Simulation summary

- Cd2TeSe (space group P-4m2), Cd vacancy, in the growth that favours it most: r²SCAN+rVV10 with HSE06 band edges (remark: further charges may be stable) formation energy with Fermi level at valence band top (charge +4) 2.52 eV, formation energy with Fermi level at valence band top (charge +3) 1.94 eV, formation energy with Fermi level at valence band top (charge +2) 1.60 eV, formation energy with Fermi level at valence band top (charge +1) 2.38 eV, formation energy with Fermi level at valence band top (charge 0) 1.77 eV, formation energy with Fermi level at valence band top (charge -1) 2.47 eV